Within r²SCAN, rhombohedral CaLaPTe (R3m) is found to have a directional harmonic mean hole mass ⟨1/m_h*⟩⁻¹ of 0.417 m_0.